At the HSE06 level, Si_Al-O_i in α-alumina [R-3c] (in its lowest form at each charge) (remark: not checked against measurements) shows a relaxation volume ΔV_rel of the -3 charge state, Fermi energy at the valence band edge of 21.2 Å^3, a ΔV_rel (q = -3, E_F = E_C) of -3.5 Å^3, a slope of defect formation energy vs. (001) biaxial tensile strain, charge state -3, Fermi level at VBM of -940 meV/%, a strain sensitivity of the defect formation energy under [100] uniaxial tensile stress, signed minimum over orientations (q = -3, Fermi level at VBM) of -334 meV/% and a formation energy change per unit tensile strain under [100] uniaxial stress, highest value over orientations, q = -3, E_F at the valence band maximum of -322 meV/%.
At the HSE06 level, the H_i defect in IGZO [P2/m] (with its cations ordered, in its lowest form at each charge) (remark: not checked against measurements) shows a relaxation volume ΔV_rel of the +1 charge state, Fermi energy at the valence band edge of 6.1 Å^3, a ΔV_rel (q = +1, E_F = E_C) of 9.8 Å^3, a slope of defect formation energy vs. (001) biaxial tensile strain, charge state +1, Fermi level at VBM of 64 meV/% and a strain derivative of the defect formation energy under uniaxial tension along [100], charge state +1, Fermi level at the VBM of 2 meV/%.
According to r2SCAN, B_Si-V_Si in silicon (in its lowest form at each charge) has a relaxation volume ΔV_rel of the +1 charge state, Fermi energy at the valence band edge of -16.8 Å^3, a ΔV_rel (q = +1, E_F = E_C) of -19.7 Å^3, a slope of defect formation energy vs. (001) biaxial tensile strain, charge state +1, Fermi level at VBM of 129 meV/%, a strain sensitivity of the defect formation energy under [110] uniaxial tensile stress, signed minimum over orientations (q = +1, Fermi level at VBM) of 14 meV/% and a formation energy change per unit tensile strain under [110] uniaxial stress, highest value over orientations, q = +1, E_F at the valence band maximum of 107 meV/%.
At the r2SCAN level, F_O-V_O in cassiterite (tin dioxide) (in its lowest form at each charge) (remark: not checked against measurements) shows a relaxation volume ΔV_rel of the +1 charge state, Fermi energy at the valence band edge of 2.7 Å^3, a ΔV_rel (q = +1, E_F = E_C) of 11.3 Å^3, a slope of defect formation energy vs. (001) biaxial tensile strain, charge state +1, Fermi level at VBM of -116 meV/% and a strain derivative of the defect formation energy under uniaxial tension along [100], charge state +1, Fermi level at the VBM of -23 meV/%.
According to DD-r2SCAN, O_C-P_Si in 4H-silicon carbide (in its lowest form at each charge) (remark: not checked against measurements) has a relaxation volume ΔV_rel of the +1 charge state, Fermi energy at the valence band edge of 0.6 Å^3, a ΔV_rel (q = +1, E_F = E_C) of 1.1 Å^3, a slope of defect formation energy vs. (001) biaxial tensile strain, charge state +1, Fermi level at VBM of -116 meV/%, a strain sensitivity of the defect formation energy under [100] uniaxial tensile stress, signed minimum over orientations (q = +1, Fermi level at VBM) of -104 meV/% and a formation energy change per unit tensile strain under [100] uniaxial stress, highest value over orientations, q = +1, E_F at the valence band maximum of 69 meV/%.
At the DD-r2SCAN level, N_P-V_P in gallium phosphide (in its lowest form at each charge) (remark: not checked against measurements) shows a relaxation volume ΔV_rel of the -1 charge state, Fermi energy at the valence band edge of -40.3 Å^3, a ΔV_rel (q = -1, E_F = E_C) of -37.4 Å^3, a lowest (most negative or least positive) strain derivative of the formation energy among defect orientations, (001) biaxial tension, charge state -1, Fermi level at the valence band maximum of 150 meV/%, a largest (most positive) strain derivative of the formation energy among defect orientations, (001) biaxial tension, charge state -1, Fermi level at the valence band maximum of 462 meV/%, a strain sensitivity of the defect formation energy under [110] uniaxial tensile stress, signed minimum over orientations (q = -1, Fermi level at VBM) of 62 meV/% and a formation energy change per unit tensile strain under [110] uniaxial stress, highest value over orientations, q = -1, E_F at the valence band maximum of 227 meV/%.
According to r2SCAN, the Y_Ni defect in B2 nickel monoaluminide [Pm-3m] (remark: not checked against measurements) has a relaxation volume ΔV_rel of 21.7 Å^3, a rate of change of formation energy with (001) in-plane biaxial tensile strain of -172 meV/% and a formation energy change per unit tensile strain under [100] uniaxial stress of -53 meV/%.
At the r2SCAN level, a vanadium atom occupying a Hf lattice site in monoclinic hafnium oxide (in its lowest form at each charge) (remark: not checked against measurements) shows a relaxation volume in charge state 0 of -5.6 Å^3.